Calculated properties

Interstitial H in trirutile-type magnesium tantalate (in the growth environment that most promotes this defect) was studied in r2SCAN with HSE06 band edges, where its energy of formation for net charge +1 with the electron chemical potential at the VBM equals -2.01 eV and its energy of formation for net charge -1 with the electron chemical potential at the VBM equals 6.29 eV. Within r2SCAN+U, Tl4SrMn3F12 (1 0 0) in Im-3m (F-terminated, with Tl4F2 beneath, from the bulk band edges) is found to have an EA of 2.17 eV. The Te self-interstitial in NaPrTe2 in Fd-3m was studied in r2SCAN+rVV10 with HSE06 band edges, where its zero-phonon transition energy for electron capture by the q = +2 defect equals 1.08 eV, its lattice relaxation energy for electron capture by the +2 charge state equals 0.64 eV, its emission peak energy for radiative electron capture in charge state +2 equals 0.44 eV and its PL FWHM (300 K, electron capture, initial charge +2) equals 0.43 eV. Within HSE06 hybrid DFT, F_{i} migration in zincblende indium phosphide (singly negative) (remark: not checked against measurements) is found to have a 3D migration barrier of 1.04 eV. The (021) surface of InAl7N8 in Cm (ending in Al4N3 over N, from the bulk band edges) was studied in r2SCAN meta-GGA, where its EA equals 2.43 eV. Pr2BC in C2/m was studied in r2SCAN+rVV10, where its layer thickness z_max − z_min from atomic coordinates equals 3.37 Å, its repeat distance per layer in the bulk equals 6.72 Å and its distance of closest approach between atoms of different layers equals 4.33 Å. Within HSE06 hybrid DFT, the (0 1 1) surface of rooseveltite (bismuth arsenate) (O-terminated, with O and BiAs beneath, from the bulk band edges) is found to have an EA of 3.76 eV. Within r2SCAN with HSE06 band edges, N on Al's site in YAl3N4 in Cm (site 2a at 0.75 0 0.41) (remark: further charges may be stable) is found to have an unpaired-spin count for q = +1 of 1, an unpaired-spin count for q = 0 of 0.00, an unpaired-spin count for q = -1 of 1, an unpaired-spin count for q = -2 of 0.00 and an unpaired-spin count for q = -3 of 1. An O monovacancy in molybdenum trioxide (MoO3) in P63/m (6h position, fractional coordinates 0.01, 0.28, 0.25) was studied in r2SCAN with HSE06 band edges (remark: further charges may be stable), where its unpaired-spin count for q = +2 equals 0.00, its unpaired-spin count for q = +1 equals 1 and its unpaired-spin count for q = 0 equals 0.00. Ag3MnBr8 in C2/m was studied in r2SCAN+U+rVV10, where its E_form equals -0.53 eV per atom. Within r2SCAN+rVV10, C3H6NNaO4 in P21/c is found to have a layer thickness z_max − z_min from atomic coordinates of 12.30 Å, a relaxation strain of the exfoliated layer of 0.0 %, a repeat distance per layer in the bulk of 13.16 Å and a distance of closest approach between atoms of different layers of 2.44 Å. Within HSE06 hybrid DFT, the (1110) surface of Hg2Cd2ZnTe5 in I-4m2 (ending in Hg2Cd2ZnTe5 over Hg2Cd2ZnTe5, from the bulk band edges) is found to have an EA of 4.54 eV. Zr3Ge (1 0 0) in P42/n (Zr-terminated, with Ge and Zr beneath) was studied in r2SCAN meta-GGA, where its surface energy per unit area equals 1.94 J m⁻². SnN2Se2 (1 0 0) in C2/m (Se-terminated, with N beneath) was studied in r2SCAN+rVV10, where its surface energy per unit area equals 0.30 J m⁻². Within RPA+ on r2SCAN's orbitals, F_{i} migration in θ-alumina (singly negative) (remark: this method missed its lab check) is found to have a migration energy Em parallel to [0 1 0] of 0.68 eV. Li on Mg's site in MgHg2S3 in Imm2 (in the growth that favours it most) was studied in r2SCAN+rVV10 with HSE06 band edges, where its energy of formation for net charge +1 with the electron chemical potential at the VBM equals 0.41 eV and its energy of formation for net charge -1 with the electron chemical potential at the VBM equals 1.07 eV.